1. EuHg (R-3m): GGA-PBEsol energy relative to the CsCl-type phase 213.7 meV/atom, polycrystalline Poisson's ratio ν (Hill average) 0.364, polycrystalline longitudinal sound velocity 2.162 km/s, transverse acoustic velocity vT in polycrystalline form 1.000 km/s, Debye temperature derived from elastic moduli 106.5 K
2. intermetallic Co5Fe (#65), on the lattice of Cu5Fe: PBEsol+DMFT largest screened d-shell local moment in the paramagnetic phase 2.315 Bohr magnetons, maximum equal-time d-shell moment 2.648 Bohr magnetons
3. Ni2Te (P63/mmc): HSE06 electronic DOS in a window of about ±0.2 eV centered on the Fermi energy 0.572 states/eV per atom
4. GeNO2Sc (#74): GGA-PBEsol minimum optical phonon frequency ω_min at the Γ point (imaginary modes negative) -228.7 cm^-1, onset energy of strong light absorption (abs. coeff. 10/μm) 2.764 eV, optical reflectance for 589 nm light 24.05 %, refractive index n (λ = 589 nm) 2.922, imaginary refractive index (589 nm) 0.083, refractive index n (λ = 193 nm) 2.123
5. niobium palladium platinum silicide Nb4Pd3PtSi8 (#121): r²SCAN electronic DOS in a window of about ±0.4 eV centered on the Fermi energy 0.493 states/eV per atom
6. hafnium tantalum telluride Hf2TaTe6 (#12): optB88-vdW electronic DOS in a window of about ±0.2 eV centered on the Fermi energy 0.467 states/eV per atom
7. IrCoAl2 (P4/mmm), +2% biaxial strain in the (001) plane: SCAN theoretical Eg 0.00 eV
8. F2H3NOPbS (#2), at 0.5 GPa: HSE06+D3 effective mass of electrons 0.76 mₑ
9. Cu2GeHgS4 (#40): optB88-vdW electronic DOS in a window of about ±0.4 eV centered on the Fermi energy 0.349 states/eV per atom
10. VAg8 (I4/mmm), spins alternating (001) planes: r²SCAN electronic DOS in a window of about ±0.4 eV centered on the Fermi energy 0.468 states/eV per atom, maximum spin magnetic moment on a single atom 2.709 Bohr magnetons
11. fluorite americium dioxide, +1.5% biaxial strain in the (001) plane: GGA-PBEsol maximum spin magnetic moment on a single atom 4.774 Bohr magnetons, ΔE vs. the undeformed cell 6.906 meV/atom, mean in-plane stress σ∥ (positive = tensile) 5.680 GPa
12. intermetallic PtCo2PdNi4 (#47): GGA-PBEsol V/N 11.6 Å³ per atom